DFT results

InAlBP3 (Pmn21) | TASK | mean electron effective mass: 0.38 m_e
AlNbO4 (aluminum orthoniobate) (I41md) | TM | mean electron effective mass: 2.12 m_e